Computed values

formula & symmetry & system & functional & remark & formation energy [eV per atom] & experiment \\
\hline
C$_{14}$N$_2$H$_6$SeS & #1 & - & r²SCAN+rVV10 & doubtful: it includes the strain energy of another functional's geometry & 0.05 & - \\
In$_3$SeF$_7$ & #156 & - & PET-MAD-S 1.6+D3(BJ) (machine-learned potential) & - & -2.38 & - \\
NbCo2B2 & Cmc21 & - & PBEsol & - & -0.59 & - \\
Ni$_3$Ru$_2$Si$_5$ & #65 & - & r²SCAN & - & -0.38 & - \\
GaMn$_2$ZrHf$_3$Sb$_2$ & #38 & - & PET-OMat-S (machine-learned potential) & not the ground state & -0.15 & - \\
Al$_2$HfSc$_4$ & #166 & - & SevenNet-l3i5 (machine-learned potential) & - & -0.26 & - \\
SnPd$_4$Sc$_2$Mg & #166 & - & PBEsol & - & -0.87 & - \\
L12 ZnCu$_3$ & - & - & PBEsol & - & -0.07 & ZnCu3 (phase not stated): formation enthalpy -0.0781 eV/atom (298 K) \\
Ca2Zn7In & P-4m2 & - & r²SCAN & - & -0.26 & - \\
In4Al5Ga3P6As6 & P1 & - & r²SCAN & - & -0.49 & - \\
Pb$_2$MgSSe$_2$ & #156 & - & r²SCAN+rVV10+SOC & doubtful: it includes the strain energy of another functional's geometry & -0.86 & - \\
Pt$_2$ThB$_2$C & #139 & - & HSE06 & doubtful: it includes the strain energy of another functional's geometry & -0.75 & - \\
W2S3Se & P21/m & sheet, 1 layer & rev-vdW-DF2 & - & -0.79 & - \\
ordered CsSrP$_{0.5}$As$_{0.5}$ & #99 & - & TPSS & doubtful: it includes the strain energy of another functional's geometry & -0.83 & - \\
Pt$_{12}$Cr$_3$V & #229 & - & r²SCAN & - & -0.40 & - \\
PtOF$_2$ & #29 & - & SevenNet-l3i5+D3(BJ) (machine-learned potential) & - & -0.93 & - \\
InAgRbCl$_6$ & #5 & - & PET-OMat-S (machine-learned potential) & - & -1.25 & - \\
AlSc$_3$Se$_4$Te$_2$ & #5 & - & MACE-MPA-0 (machine-learned potential) & - & -1.30 & - \\
MoW$_4$Ta & #11 & - & HSE06 & doubtful: it includes the strain energy of another functional's geometry & -0.09 & - \\
cadmium stannate & #12 & - & r²SCAN+rVV10 & - & -1.52 & - \\
CuAuK$_4$AsP & #8 & - & vdW-DF-C09 & - & -0.46 & - \\
stannite Cu2HgSiTe4 & I-42m & - & SevenNet-0 (machine-learned potential) & - & -0.14 & - \\
MgSO4 & I41/amd & - & LAK & doubtful: it includes the strain energy of another functional's geometry & -2.14 & MgSO4 (orthorhombic): formation enthalpy -1284.9 kJ/mol (298 K) \\
ordered PbSe$_{0.375}$Te$_{0.25}$S$_{0.375}$ & #10 & - & vdW-DF3-opt1 & doubtful: it includes the strain energy of another functional's geometry & -0.51 & - \\